{"formula": "F6 Sn1 Sr1", "sg": "P312", "xc": "r²SCAN", "bulk/shear modulus ratio": 2.28, "longitudinal sound velocity [km/s]": 3.25, "transverse sound velocity [km/s]": 1.71, "average sound velocity [km/s]": 1.91, "ΘD [K]": 221, "κ_min [W m⁻¹ K⁻¹]": 0.56}
{"formula": "La6AlGe2", "sg": "Immm", "xc": "r²SCAN", "remark": "metallic, and in good metals electrons carry most of the heat", "bulk/shear modulus ratio": 1.66, "longitudinal sound velocity [km/s]": 3.53, "transverse sound velocity [km/s]": 2.04, "average sound velocity [km/s]": 2.26, "ΘD [K]": 214, "κ_min [W m⁻¹ K⁻¹]": 0.43}
{"formula": "Zr3Ir5", "sg": "Cmmm", "xc": "r²SCAN", "remark": "metallic, and in good metals electrons carry most of the heat", "bulk/shear modulus ratio": 2.41, "longitudinal sound velocity [km/s]": 4.88, "transverse sound velocity [km/s]": 2.52, "average sound velocity [km/s]": 2.82, "ΘD [K]": 329, "κ_min [W m⁻¹ K⁻¹]": 0.85}
{"formula": "Co7 La3 Ni2", "sg": "R3̄m", "xc": "r²SCAN", "remark": "metallic, and in good metals electrons carry most of the heat", "bulk/shear modulus ratio": 3.07, "longitudinal sound velocity [km/s]": 4.21, "transverse sound velocity [km/s]": 2.01, "average sound velocity [km/s]": 2.26, "ΘD [K]": 269, "κ_min [W m⁻¹ K⁻¹]": 0.73}
{"formula": "Ba8 Pd5 Rh1", "sg": "I4̄", "xc": "r²SCAN", "remark": "metallic, and in good metals electrons carry most of the heat", "bulk/shear modulus ratio": 2.35, "longitudinal sound velocity [km/s]": 2.63, "transverse sound velocity [km/s]": 1.37, "average sound velocity [km/s]": 1.53, "ΘD [K]": 142, "κ_min [W m⁻¹ K⁻¹]": 0.29}
{"formula": "Y6RuTe2", "sg": "P-62m", "xc": "r²SCAN+rVV10", "remark": "metallic, and in good metals electrons carry most of the heat", "bulk/shear modulus ratio": 2.29, "longitudinal sound velocity [km/s]": 4.06, "transverse sound velocity [km/s]": 2.14, "average sound velocity [km/s]": 2.39, "ΘD [K]": 238, "κ_min [W m⁻¹ K⁻¹]": 0.52}
{"formula": "MnGa2TeS3", "sg": "P1", "xc": "r²SCAN", "bulk/shear modulus ratio": 1.89, "longitudinal sound velocity [km/s]": 4.16, "transverse sound velocity [km/s]": 2.32, "average sound velocity [km/s]": 2.58, "ΘD [K]": 265, "κ_min [W m⁻¹ K⁻¹]": 0.58}
{"formula": "Ca1 Ge4 Ir2 Y1", "sg": "Immm", "xc": "r²SCAN", "remark": "metallic, and in good metals electrons carry most of the heat", "bulk/shear modulus ratio": 2.39, "longitudinal sound velocity [km/s]": 4.67, "transverse sound velocity [km/s]": 2.42, "average sound velocity [km/s]": 2.71, "ΘD [K]": 303, "κ_min [W m⁻¹ K⁻¹]": 0.74}
{"formula": "B36 C1 Mg3 Si9", "sg": "R3m", "xc": "r²SCAN", "bulk/shear modulus ratio": 1.32, "longitudinal sound velocity [km/s]": 11.6, "transverse sound velocity [km/s]": 7.14, "average sound velocity [km/s]": 7.88, "ΘD [K]": 1096, "κ_min [W m⁻¹ K⁻¹]": 3.1}
{"formula": "Al1 Cu1 V2", "sg": "P2₁/m", "xc": "r²SCAN", "remark": "metallic, and in good metals electrons carry most of the heat", "bulk/shear modulus ratio": 2.68, "longitudinal sound velocity [km/s]": 6.31, "transverse sound velocity [km/s]": 3.15, "average sound velocity [km/s]": 3.53, "ΘD [K]": 445, "κ_min [W m⁻¹ K⁻¹]": 1.3}
{"formula": "C₁₃H₁₁Cl₂NO₂S", "sg": "P1̄", "xc": "r²SCAN+rVV10", "bulk/shear modulus ratio": 2.21, "longitudinal sound velocity [km/s]": 3.42, "transverse sound velocity [km/s]": 1.82, "average sound velocity [km/s]": 2.03, "ΘD [K]": 275, "κ_min [W m⁻¹ K⁻¹]": 0.81}
{"formula": "Ba1 Cs2 O6 P2", "sg": "R3̄m", "xc": "r²SCAN", "bulk/shear modulus ratio": 2.78, "longitudinal sound velocity [km/s]": 4.36, "transverse sound velocity [km/s]": 2.15, "average sound velocity [km/s]": 2.42, "ΘD [K]": 269, "κ_min [W m⁻¹ K⁻¹]": 0.67}
{"formula": "Cu5 Ge2", "sg": "Cmcm", "xc": "r²SCAN", "remark": "metallic, and in good metals electrons carry most of the heat", "bulk/shear modulus ratio": 4.98, "longitudinal sound velocity [km/s]": 4.41, "transverse sound velocity [km/s]": 1.75, "average sound velocity [km/s]": 1.99, "ΘD [K]": 250, "κ_min [W m⁻¹ K⁻¹]": 0.79}
{"formula": "Pt2 Se3", "sg": "R3̄m", "xc": "r²SCAN+rVV10", "remark": "metallic, and in good metals electrons carry most of the heat", "bulk/shear modulus ratio": 1.72, "longitudinal sound velocity [km/s]": 3.20, "transverse sound velocity [km/s]": 1.83, "average sound velocity [km/s]": 2.03, "ΘD [K]": 222, "κ_min [W m⁻¹ K⁻¹]": 0.51}
{"formula": "Ag2 Au6 In1", "sg": "C2/m", "xc": "r²SCAN", "remark": "metallic, and in good metals electrons carry most of the heat", "bulk/shear modulus ratio": 5.59, "longitudinal sound velocity [km/s]": 3.20, "transverse sound velocity [km/s]": 1.22, "average sound velocity [km/s]": 1.38, "ΘD [K]": 157, "κ_min [W m⁻¹ K⁻¹]": 0.46}
{"formula": "As1 Au1 Ca1", "sg": "P6₃/mmc", "xc": "r²SCAN", "remark": "metallic, and in good metals electrons carry most of the heat", "bulk/shear modulus ratio": 2.18, "longitudinal sound velocity [km/s]": 3.80, "transverse sound velocity [km/s]": 2.03, "average sound velocity [km/s]": 2.27, "ΘD [K]": 239, "κ_min [W m⁻¹ K⁻¹]": 0.55}
{"formula": "Ba2 Mo1 O6 Sc1", "sg": "I4/mmm", "xc": "r²SCAN+U", "bulk/shear modulus ratio": 1.77, "longitudinal sound velocity [km/s]": 6.71, "transverse sound velocity [km/s]": 3.81, "average sound velocity [km/s]": 4.24, "ΘD [K]": 526, "κ_min [W m⁻¹ K⁻¹]": 1.4}
{"formula": "Hg1 Mg1 S2", "sg": "Pmc2₁", "xc": "r²SCAN", "bulk/shear modulus ratio": 3.38, "longitudinal sound velocity [km/s]": 4.06, "transverse sound velocity [km/s]": 1.87, "average sound velocity [km/s]": 2.11, "ΘD [K]": 217, "κ_min [W m⁻¹ K⁻¹]": 0.52}
{"formula": "Al1 Cu1 Fe1 O4", "sg": "P4₁22", "xc": "r²SCAN+U", "bulk/shear modulus ratio": 2.45, "longitudinal sound velocity [km/s]": 7.51, "transverse sound velocity [km/s]": 3.86, "average sound velocity [km/s]": 4.32, "ΘD [K]": 598, "κ_min [W m⁻¹ K⁻¹]": 1.8}
{"formula": "KScO2", "sg": "R-3m", "xc": "r²SCAN", "bulk/shear modulus ratio": 1.57, "longitudinal sound velocity [km/s]": 7.56, "transverse sound velocity [km/s]": 4.43, "average sound velocity [km/s]": 4.92, "ΘD [K]": 612, "κ_min [W m⁻¹ K⁻¹]": 1.6}
{"formula": "Ba1 Si4 Sr1", "sg": "Pnma", "xc": "r²SCAN", "bulk/shear modulus ratio": 1.90, "longitudinal sound velocity [km/s]": 4.02, "transverse sound velocity [km/s]": 2.24, "average sound velocity [km/s]": 2.49, "ΘD [K]": 243, "κ_min [W m⁻¹ K⁻¹]": 0.51}
{"formula": "Ge1 I1 K1 O6", "sg": "P312", "xc": "r²SCAN", "bulk/shear modulus ratio": 1.91, "longitudinal sound velocity [km/s]": 5.08, "transverse sound velocity [km/s]": 2.82, "average sound velocity [km/s]": 3.14, "ΘD [K]": 382, "κ_min [W m⁻¹ K⁻¹]": 0.99}
{"formula": "La2 O1 Sc2", "sg": "P4/mmm", "xc": "r²SCAN", "remark": "metallic, and in good metals electrons carry most of the heat", "bulk/shear modulus ratio": 1.34, "longitudinal sound velocity [km/s]": 4.81, "transverse sound velocity [km/s]": 2.95, "average sound velocity [km/s]": 3.25, "ΘD [K]": 335, "κ_min [W m⁻¹ K⁻¹]": 0.71}
{"formula": "La2FeN2", "sg": "I4/mmm", "xc": "r²SCAN", "remark": "metallic, and in good metals electrons carry most of the heat", "bulk/shear modulus ratio": 1.81, "longitudinal sound velocity [km/s]": 5.37, "transverse sound velocity [km/s]": 3.03, "average sound velocity [km/s]": 3.37, "ΘD [K]": 386, "κ_min [W m⁻¹ K⁻¹]": 0.94}
{"formula": "Au1 Ba1 Sc1 Se3", "sg": "P2₁/m", "xc": "r²SCAN+rVV10", "bulk/shear modulus ratio": 2.15, "longitudinal sound velocity [km/s]": 3.54, "transverse sound velocity [km/s]": 1.90, "average sound velocity [km/s]": 2.12, "ΘD [K]": 215, "κ_min [W m⁻¹ K⁻¹]": 0.47}
{"formula": "PrPd3S4", "sg": "Pm-3n", "xc": "r²SCAN", "remark": "metallic, and in good metals electrons carry most of the heat", "bulk/shear modulus ratio": 3.18, "longitudinal sound velocity [km/s]": 4.98, "transverse sound velocity [km/s]": 2.34, "average sound velocity [km/s]": 2.64, "ΘD [K]": 293, "κ_min [W m⁻¹ K⁻¹]": 0.75}
{"formula": "Al1 Ca1 F6 In1", "sg": "P312", "xc": "r²SCAN", "bulk/shear modulus ratio": 4.02, "longitudinal sound velocity [km/s]": 3.81, "transverse sound velocity [km/s]": 1.65, "average sound velocity [km/s]": 1.86, "ΘD [K]": 216, "κ_min [W m⁻¹ K⁻¹]": 0.60}
{"formula": "As2 Co1 Ni1 Zr4", "sg": "Pm", "xc": "r²SCAN", "remark": "metallic, and in good metals electrons carry most of the heat", "bulk/shear modulus ratio": 1.74, "longitudinal sound velocity [km/s]": 5.87, "transverse sound velocity [km/s]": 3.35, "average sound velocity [km/s]": 3.72, "ΘD [K]": 425, "κ_min [W m⁻¹ K⁻¹]": 1.0}
{"formula": "Y2Ni2Zn3", "sg": "C2/m", "xc": "r²SCAN", "remark": "metallic, and in good metals electrons carry most of the heat", "bulk/shear modulus ratio": 2.39, "longitudinal sound velocity [km/s]": 4.66, "transverse sound velocity [km/s]": 2.41, "average sound velocity [km/s]": 2.70, "ΘD [K]": 312, "κ_min [W m⁻¹ K⁻¹]": 0.79}
{"formula": "Ca3 Ga1 Mg2", "sg": "Cmmm", "xc": "r²SCAN", "remark": "metallic, and in good metals electrons carry most of the heat", "bulk/shear modulus ratio": 1.72, "longitudinal sound velocity [km/s]": 4.84, "transverse sound velocity [km/s]": 2.77, "average sound velocity [km/s]": 3.08, "ΘD [K]": 300, "κ_min [W m⁻¹ K⁻¹]": 0.62}
{"formula": "Ca5 Cu1 Ga4", "sg": "P4/mmm", "xc": "r²SCAN", "remark": "metallic, and in good metals electrons carry most of the heat", "bulk/shear modulus ratio": 1.54, "longitudinal sound velocity [km/s]": 4.56, "transverse sound velocity [km/s]": 2.69, "average sound velocity [km/s]": 2.98, "ΘD [K]": 308, "κ_min [W m⁻¹ K⁻¹]": 0.67}
{"formula": "Ho5Pd2In4", "sg": "Pbam", "xc": "r²SCAN", "remark": "metallic, and in good metals electrons carry most of the heat", "bulk/shear modulus ratio": 1.93, "longitudinal sound velocity [km/s]": 3.66, "transverse sound velocity [km/s]": 2.02, "average sound velocity [km/s]": 2.25, "ΘD [K]": 233, "κ_min [W m⁻¹ K⁻¹]": 0.52}